First-principles data

Crystal; Symmetry; Functional; Result
Cu₂KH₃S₂O₁₀; #12; r²SCAN; "electron density-of-states effective mass 25 m_0; Nc at 300 K 3.1e+21 cm^-3; energy separation to the next conduction band of the same spin 3.49 eV; hole mass 8.3 m_0; mdh* 7.9 m_0; valence-band effective DOS at 300 K 5.5e+20 cm^-3"
Mn₃Li₂GeO₈; #12; r²SCAN+U shifted to the HSE06 gap; "n (λ = 589 nm, E at 44° to a) 2.17; refractive index at 589 nm for light polarized at 36° to b 2.26; n(589 nm) at 37° from c 2.34"
Al₃IrZr₂; #194; r²SCAN; "imaginary dielectric function ε2 (interband only) at 0.5 eV 40; imaginary dielectric function ε2 (interband only) at 0.75 eV 29; imaginary dielectric function ε2 (interband only) at 1 eV 29; imaginary dielectric function ε2 (interband only) at 1.25 eV 24; imaginary dielectric function ε2 (interband only) at 1.5 eV 25; imaginary dielectric function ε2 (interband only) at 2 eV 20"
CaIrSn; P4/nmm; r²SCAN+rVV10; "imaginary dielectric function ε2 (interband only) at 0.5 eV 16; imaginary dielectric function ε2 (interband only) at 0.75 eV 5.0; imaginary dielectric function ε2 (interband only) at 1 eV 12; imaginary dielectric function ε2 (interband only) at 1.25 eV 21; imaginary dielectric function ε2 (interband only) at 1.5 eV 21; imaginary dielectric function ε2 (interband only) at 2 eV 16"
C₁₄H₁₉NO₃S; #2; r²SCAN+rVV10; "effective mass of holes in the a direction 2.9 m_0; hole eff. mass (c direction) 18 m_0"
Ru₃Hf₂Sc; #123; r²SCAN; "mean Bader charge on scandium atoms 1.52 e; mean Bader charge on hafnium atoms 1.56 e; mean Bader charge on ruthenium atoms -1.55 e"
Ca3Pd4P4; Pmmm; r²SCAN; N(EF) 0.29 per eV per atom
MoCoNi6; Amm2; r²SCAN; "mean Bader charge on molybdenum atoms 0.74 e; mean Bader charge on cobalt atoms 0.06 e; mean Bader charge on nickel atoms -0.13 e"